DFT results

crystal & symmetry & method & result \\
\hline
hexagonal BaSr$_2$Ca$_6$ & P$\bar{6}$m2 & r2SCAN & magnetic moment 0.00 μB/atom \\
α-gadolinium sesquisulfide & - & r2SCAN shifted to the HSE06 gap & computed absorption onset energy minus bandgap 0.48 eV; lowest photon energy with direct absorption coefficient α$_{dir}$ ≥ 10 μm⁻¹ 3.01 eV; direct absorption coefficient at 589 nm 1.5 per μm; ideal PCE at 0.5 μm absorber thickness (direct transitions only) 17.8 % \\
Pd5S2 & C2/c & r2SCAN & stiffness matrix element C$_{46}$ 0.0 GPa \\
hexagonal Sr$_2$Ir$_7$In$_{12}$ & P$\bar{6}$ & r2SCAN & Sr 4d partial density of states at the Fermi level per eV per Sr atom 0.33; Ir 5d partial density of states at the Fermi level per eV per Ir atom 0.61; In 5s partial density of states at the Fermi level per eV per In atom 0.070; In 5p partial density of states at the Fermi level per eV per In atom 0.35 \\
rhombohedral NiPt$_2$Au & R$\bar{3}$m & r2SCAN & minimum Ni–Pt interatomic distance 2.58 Å; first-neighbor distance r(Au–Au) 2.77 Å \\
monoclinic K$_2$TbDySe$_4$ & P2/m & r2SCAN+rVV10 shifted to the HSE06 gap & refractive index at 589 nm normal to the ab plane 2.32; b-axis refractive index at 589 nm 2.49; RI at 589 nm (along a) 2.49 \\
rhombohedral PdSnF$_6$ & R$\bar{3}$ & r2SCAN & electron effective mass 9.80 m_e \\
WMoTe3Se & P3m1 & r2SCAN+rVV10 & electron effective mass 0.46 m_e \\
hexagonal GdAgGe & P$\bar{6}$2m & r2SCAN & stiffness matrix element C$_{11}$ 146 GPa; stiffness matrix element C$_{12}$ 49.0 GPa; stiffness matrix element C$_{13}$ 62.0 GPa; stiffness matrix element C$_{33}$ 153 GPa; stiffness matrix element C$_{44}$ 63.7 GPa \\
tetragonal Ag$_2$AuAl & P4/nmm & r2SCAN & plasma frequency 7.29 eV; √⟨v_F²⟩ 11.5 ×10⁵ m/s; λ × ρ$_0$ 11.1 ×10⁻¹⁶ Ω m²; min. plasma freq. 6.80 eV; highest plasma frequency ω$_p$ in any direction 7.52 eV; product of resistivity and electron mean free path along the most favourable axis 10.4 ×10⁻¹⁶ Ω m² \\
Hf4NbAl3 & P4/mmm & r2SCAN & unscreened Drude plasma frequency ħω_p 2.30 eV; lowest principal unscreened plasma frequency 2.07 eV; lowest plasmon energy 16.08 eV; solar absorptance α$_s$ (opaque) 42 %; daylight transmission at 10 nm thickness 15 %; width of the hyperbolic frequency range 0.00 eV \\
orthorhombic Pb$_2$MgTeO$_8$ & Cmmm & r2SCAN & volume 12.6 A^3/atom \\